Computed values

monoclinic NaNi2In2 (C2/m) | HSE06 | D(E) averaged from about 0.2 eV below to about 0.2 eV above EF 0.398 states/eV per atom | G_Hill 20.38 GPa | VRH-averaged elastic modulus E 54.51 GPa | VRH Poisson's ratio 0.338 | polycrystalline longitudinal sound velocity 3.672 km s⁻¹ | polycrystalline transverse sound velocity 1.818 km s⁻¹
tetragonal Co2NiGa (P4/mmm) | SCAN | D(E) averaged from about 0.2 eV below to about 0.2 eV above EF 0.505 states/eV per atom | avg. Fermi velocity vF 2.590 10⁵ m/s | spin polarization P close to the Fermi level -51.95 % | largest atomic spin magnetic moment 1.670 μ_B
tetragonal FeNi6Cu (P4/mmm) | r2SCAN+SOC | D(E) averaged from about 0.2 eV below to about 0.2 eV above EF 0.754 states/eV per atom | largest atomic spin magnetic moment 3.075 μ_B | maximum absolute site-resolved orbital moment m_orb 0.050 μ_B
trigonal NbTiMoTe6 (P3m1) | rev-vdW-DF2 | D(E) averaged from about 0.2 eV below to about 0.2 eV above EF 0.506 states/eV per atom